Calculated properties

Crystal & System & Functional & Remark & Electric displacement field in the film's middle [μC/cm²] \\
\hline
shorted capacitor of tetragonal (P4mm) BaTiO3 (001) on SrO-ended SrRuO3(001) and under SrO-ended SrMoO3(001) & 17 cation planes thick, ending in TiO2, cubic perovskite SrRuO3 and cubic perovskite SrMoO3 strained to fit the film, abrupt single-domain model, polarized away from the top interface & r²SCAN+rVV10 & not checked against measurements; sensitive to the k-mesh; sensitive to spin; a band edge is near the Fermi level in r2SCAN+rVV10, so carriers may spill into the film & 31.4 \\